First-principles data

Q: What does r2SCAN give for Pt substituting for Au in BaAu4Bi (F-43m) (1 in 16)?
A: The density of states within about 0.4 eV of the Fermi energy is 0.326 states/eV per atom.

Q: What does MS-B86bl give for tetragonal Au1 Co2 S4 (I4$_{1}$/amd)?
A: The density of states within about 0.4 eV of the Fermi energy is 0.375 states/eV per atom.

Q: What does PBEsol give for a neutral missing ruthenium atom (next to 6 Ru and 8 Ta) in tetragonal Ru3 Ta2 (I4/mmm) (supercell of 25 atoms)?
A: The density of states within about 0.4 eV of the Fermi energy is 0.660 states/eV per atom.

Q: What does r2SCAN+D3(BJ) give for substitutional bromine on the sulfur site in tetragonal Cu2 O4 S2 Sb2 Y1 (I4/mmm) (substituted fraction x = 1/8)?
A: The density of states within about 0.4 eV of the Fermi energy is 0.236 states/eV per atom.

Q: What does MS2 give for Fe11Si5 (Pm-3m)?
A: The density of states within about 0.4 eV of the Fermi energy is 0.501 states/eV per atom, the spin polarization near the Fermi level is 77.79 % and the largest local spin magnetic moment μ$_{spin}$ is 2.757 μB.

Q: What does SG4 give for substitutional chlorine on the sulfur site in monoclinic Bi2 Cu2 La1 O4 S2 (C2/m) (substituted fraction x = 1/8)?
A: The density of states within about 0.4 eV of the Fermi energy is 0.284 states/eV per atom.

Q: What does GFN1-xTB (tight binding) give for a neutral silicon-on-carbon antisite defect in trigonal C1 Ge1 Si1 (P$\bar{3}$m1) (supercell of 24 atoms)?
A: The density of states within about 0.4 eV of the Fermi energy is 0.125 states/eV per atom.

Q: What does BEEF-vdW give for monoclinic cobalt monosilicide (P2$_{1}$/c)?
A: The density of states within about 0.4 eV of the Fermi energy is 0.246 states/eV per atom.

Task: estimate the r2SCAN result for a neutral missing cobalt atom (site 1 of 5) in monoclinic Co5 Ir1 (Cm) (supercell of 36 atoms).
Answer: density of states within about 0.4 eV of the Fermi energy 0.889 states/eV per atom, spin polarization near the Fermi level -54.96 %, net spin magnetization integrated over the cell 56.34 μB and largest local spin magnetic moment μ$_{spin}$ 1.985 μB

Q: What does HSE06 give for cubic Laves phase lanthanum dialuminide?
A: The density of states within about 0.4 eV of the Fermi energy is 0.470 states/eV per atom.

Q: What does PBEsol give for Pd substituting for Pt in Mo5RuPtAl (Pmm2) (1 in 4)?
A: The density of states within about 0.4 eV of the Fermi energy is 0.619 states/eV per atom.

Task: estimate the LDA result for substitutional carbon on the tin site in cubic ordered Sn$_{0.375}$Ge$_{0.625}$ (P$\bar{4}$3m) (x_C = 16.7%).
Answer: density of states within about 0.4 eV of the Fermi energy 0.198 states/eV per atom